At the PBEsol on HSE06 geometries level, the point defect Ge$_\text{N}$ in AlN (charge +1, spin 1, about Cs symmetry, nucleus: Al with 3 N at 1.84 to 1.87 Å and 1 Ge at 2.32 Å, 2.32 Å from the atom with the most spin, mean of 2 alike) shows a ²⁷Al quadrupolar coupling constant of 9.30 MHz and a spin-up minus spin-down electron count in the atom's Voronoi cell of 0.115 electrons. At the PBEsol on HSE06 geometries level, the point defect P$_\text{Al}$ in α-Al$_{2}$O$_{3}$ (space group #167) (charge -1, spin 1/2, about C3 symmetry, nucleus: Al with 6 O at 1.84 to 1.98 Å, 3.19 Å from the atom with the most spin, mean of 3 alike) shows a ²⁷Al quadrupolar coupling constant of -3.82 MHz and a spin-up minus spin-down electron count in the atom's Voronoi cell of 0.000 electrons.